Calculated properties

| Formula | System | Method | Remark | log₁₀[k_∞(100 °C)/(cm³ molec⁻¹ s⁻¹)] | log₁₀[k_∞(200 °C)/(cm³ molec⁻¹ s⁻¹)] | log₁₀[k_∞(300 °C)/(cm³ molec⁻¹ s⁻¹)] | log₁₀[k_∞(400 °C)/(cm³ molec⁻¹ s⁻¹)] |
|---|---|---|---|---|---|---|---|
| metathesis reaction SiBr4 + Zn(C2H5)2 → SiBr3CH2CH3 + Zn(C2H5)Br in the gas phase | - | transition-state theory with Eckart tunneling on PBE0-D3(BJ)//ωB97X-D3(BJ) | not checked against measurements | -26.3 | -24.0 | -22.5 | -21.4 |
| insertion reaction GeCl4 + SiF2 → GeCl3SiClF2 in the gas phase | - | transition-state theory with Eckart tunneling on r²SCAN-D4//ωB97X-D3(BJ) | the same calculation in ωB97M-V missed its lab check on rates; may be far slower at low pressure | -18.4 | -17.5 | -16.9 | -16.4 |
| gas-phase oxidative addition CuCp + Si2H6 → Cu(SiH3)2Cp | - | transition-state theory with Eckart tunneling on PW6B95-D3(BJ)//ωB97X-D3(BJ) | the same calculation in ωB97M-V missed its lab check on rates; in ωB97M-V at 300 °C it's limited by collisions, so only an upper bound; overstated, as the saddle lies below the reactants; may be far slower at low pressure | -9.5 | -9.4 | -9.4 | -9.3 |
| gas-phase reaction WF6 + HOSiH2OSiH2OH → W(OSiH2OSiH2OH)F5 + HF | second reactant: a molecular model of a pair of neighbouring silanols; surface modeled: silica | transition-state theory with Eckart tunneling on PBE0-D3(BJ)//ωB97X-D3(BJ) | not checked against measurements; a proton relay through the neighboring OH wasn't searched, and can be far lower | -22.7 | -21.2 | -20.2 | -19.5 |
| the gas-phase ligand exchange SiH3N(CH3)2 + SiH2Cl2 → SiH3Cl + SiH2ClN(CH3)2 | - | transition-state theory with Eckart tunneling on r²SCAN-D4//ωB97X-D3(BJ) | not checked against measurements | -21.7 | -20.5 | -19.6 | -19.0 |
| the gas-phase ligand exchange MoO2Br2 + Si2H6 → MoH(O)2Br + SiH3SiH2Br | - | transition-state theory with Eckart tunneling on r²SCAN-D4//ωB97X-D3(BJ) | not checked against measurements | -30.1 | -26.8 | -24.6 | -23.0 |
| gas-phase protolysis Ir(MeCp)(cod) + HI → Ir(cod)I + MeCpH | MeCpH: 1-methylcyclopentadiene, cod: 1,5-cyclooctadiene | transition-state theory with Eckart tunneling on r²SCAN-D4//ωB97X-D3(BJ) | the same calculation in ωB97M-V missed its lab check on rates | -20.9 | -19.5 | -18.5 | -17.9 |
| gas-phase reaction Hf(CH3)2Cp2 + Si(OH)(NH2)3 → Hf(OSi(NH2)3)(CH3)Cp2 + CH4 | second reactant: a molecular model of a silanol on nitride; surface modeled: silicon nitride | transition-state theory with Eckart tunneling on r²SCAN-D4//ωB97X-D3(BJ) | not checked against measurements | -18.0 | -18.0 | -17.9 | -17.9 |